First-principles data

As2 Ca1 Zn2 in P-3m1, trigonal, -3% (0001) biaxial strain by PBEsol => lowest optical-branch frequency at the BZ center (negative for an imaginary mode) 71.91 cm^-1, directionally averaged lattice thermal conductivity κL at 300 K 5.154 W m⁻¹ K⁻¹, 300 K lattice thermal conductivity (LTC) transverse to the c axis 5.856 W m⁻¹ K⁻¹, phonon thermal conductivity along the c-axis at 300 K 3.750 W m⁻¹ K⁻¹, directionally averaged lattice thermal conductivity at 300 K without isotope scattering 5.208 W m⁻¹ K⁻¹
C5 Si2 Ti1 W2 in R3m, rhombohedral, uniaxially strained by +2% along [0001] by PET-MAD-S 1.6 (machine-learned potential) => lowest optical-branch frequency at the BZ center (negative for an imaginary mode) 58.48 cm^-1
Ba2 Bi1 La1 O6 in C2/m, monoclinic, uniaxially strained by -1.5% along [010] by HSE06 => lowest optical-branch frequency at the BZ center (negative for an imaginary mode) 46.38 cm^-1
K2SnSe3 in P-1, -1.5% biaxial strain in the (001) plane by r²SCAN => lowest optical-branch frequency at the BZ center (negative for an imaginary mode) 36.75 cm^-1, mean clamped-ion dielectric constant 4.226, isotropically averaged refractive index n(λ → ∞) 2.056
Ir1 Ta2 Ti1 in Fm-3m, cubic by PBEsol => lowest optical-branch frequency at the BZ center (negative for an imaginary mode) 152.6 cm^-1
HfZr2 in P6/mmm by HSE06 => lowest optical-branch frequency at the BZ center (negative for an imaginary mode) 101.8 cm^-1
Cu2GaAlO4 in Pmma by r²SCAN => lowest optical-branch frequency at the BZ center (negative for an imaginary mode) 62.75 cm^-1
Cd4 Mg1 Se1 Te4 in I-4m2, tetragonal by PBEsol => lowest optical-branch frequency at the BZ center (negative for an imaginary mode) 28.63 cm^-1